First-principles data

DFT (PBEsol) gives Ag₂HgGeS₄ [I-4] a volume of 23 Å³/atom.